Simulation summary

ωB97X-D3(BJ) gives gaseous [(InI3)2]⁻ (doublet, anion of: indium triiodide dimer) a minimum Hirshfeld atomic charge q(In) of 0.19 e, a most positive indium Hirshfeld atomic charge of 0.30 e, a minimum Hirshfeld atomic charge q(I) of -0.35 e, a most positive iodine Hirshfeld atomic charge of -0.12 e, a minimum Hirshfeld atomic spin population ρs(In) of 0.01 and a maximum Hirshfeld atomic spin population for In of 0.49.